{"formula": "α-cristobalite SiO2(101) with 4.9 single silanols per nm²", "case": "reaction O-H* + SiMe3Cl → O-SiMe3* + HCl (first ligand exchange), 1.63 nm² cell", "xc": "r²SCAN+rVV10", "remark": "this method missed its lab check on barriers", "activation barrier (from the adsorbed state) [eV]": 1.03, "transition-state energy (relative to the separated reactants) [eV]": 0.46, "reverse barrier (from the adsorbed products) [eV]": 1.02, "overall barrier (largest rise from any state to a later one, desorption included) [eV]": 1.03}
{"formula": "otherwise H-terminated Si(111)", "case": "reaction SiCl4(g) → SiCl3* + Cl* (dissociative adsorption) at two neighbouring top atoms (bare Si and bare Si), lateral cell area of 1.15 nm²", "xc": "RPBE//r²SCAN+rVV10", "remark": "r2SCAN+rVV10 missed its lab check on barriers", "activation barrier (from the adsorbed state) [eV]": 0.59, "transition-state energy (relative to the separated reactants) [eV]": 0.79, "reverse barrier [eV]": 2.44, "overall barrier (largest rise from any state to a later one) [eV]": 0.79}